{"formula": "α-cristobalite SiO2(101) surface with 4.9 single silanol groups per nm²", "case": "band of the umbrella of CH3 bonded to N (4 modes per cell) at the reacting site before the step O-Hf(C5H5)(NMe2)2* → O-HfH(C5H5)(NMe2)* + MeN=CH2 (earlier: HfCp(NMe2)3 binds at O-H and loses NMe2 as HNMe2), supercell cross-section 1.6 nm²", "xc": "PBEsol", "remark": "such values missed their lab check in r2SCAN+rVV10", "harmonic vibrational frequency (intensity-weighted average) [cm-1]": 1382}
{"formula": "otherwise H-covered 4H-SiC(000-1) with bilayer steps", "case": "band of the Si-H stretch of SiH3 bonded to Si (the lower in wavenumber of 2 such; one mode per cell) at the reacting site after the step SiH4(g) → SiH3* + H* (at an atom of a step's edge and the lower terrace's nearest (bare Si and bare C); with very narrow terraces), supercell cross-section 2.6 nm²", "xc": "rev-vdW-DF2", "remark": "the product may have lower forms", "band position (harmonic approximation) [cm-1]": 2089}
{"formula": "bare Si(001)-2×1", "case": "band of the scissor of AsH2 bonded to Si (one mode per cell) at the reacting site after the step AsH3(g) → AsH2* + H* (at neighbouring atoms of two dimers in one row (bare Si and bare Ge)), supercell cross-section 2.4 nm²", "xc": "PBEsol", "remark": "the product may have lower forms", "band position (harmonic approximation) [cm-1]": 923}
{"formula": "β-Si3N4(0001) with 6.0 NH2 and 6.0 NH per nm²", "case": "band of the C-H stretch of CH3 bonded to N (mixed with the antisymmetric C-H stretch of CH3 bonded to N; the 2nd highest in wavenumber of 3 such; 3 modes per cell) at the reacting site after the step N-H* + Hf(NMe2)4 → N-Hf(NMe2)3* + HNMe2, 1.5 nm² cell", "xc": "r2SCAN+rVV10", "remark": "such values missed their lab check in r2SCAN+rVV10; the product may have lower forms", "harmonic vibrational frequency (intensity-weighted average) [cm-1]": 2948, "anharmonic wavenumber ν̃_anh (Morse approximation) [cm-1]": 2818, "harmonic wavenumber with deuterium substituted for hydrogen [cm-1]": 2177}
{"formula": "OH-terminated α-Al2O3(0001) with 15.3 bridging OH nm⁻²", "case": "band of the O-H stretch of hydrogen-bonded OH bonded to two Al (the lower in wavenumber of 2 such; one mode per cell) at the reacting site after the step O-H* + Hf(OMe)4 → O-Hf(OMe)3* + MeOH, supercell cross-section 1.4 nm²", "xc": "rev-vdW-DF2", "remark": "such values missed their lab check in r2SCAN+rVV10; the product may have lower forms", "band position (harmonic approximation) [cm-1]": 3147}
{"formula": "hydroxylated monoclinic HfO2(-111) with terminal and bridging OH densities of 2.3 and 2.3 nm⁻² respectively", "case": "band of the torsion of CH3 bonded to N (mixed with the skeletal bend at Si bonded to two C, N and O; the higher in wavenumber of 2 such; one mode per cell) at the reacting site after the step O-H* + SiMe2(NMe2)2 → O-SiMe2(NMe2)* + HNMe2, supercell cross-section 1.3 nm²", "xc": "rev-vdW-DF2", "remark": "such values missed their lab check in r2SCAN+rVV10; the product may have lower forms", "band position (harmonic approximation) [cm-1]": 339}
{"formula": "Ge(100)-(2×1) surface made up of H–Ge–Ge–OH dimers with all OH groups on one side of the row", "case": "band of the skeletal bend at Hf bonded to three N and O (mixed with the motion of the slab's own bonds; Hf-O stretch of O bonded to Ge and Hf; one mode per cell) at the reacting site after the step O-H* + Hf(NEtMe)4 → O-Hf(NEtMe)3* + HNEtMe, supercell cross-section 1.3 nm²", "xc": "rev-vdW-DF2", "remark": "the product may have lower forms", "band position (harmonic approximation) [cm-1]": 312}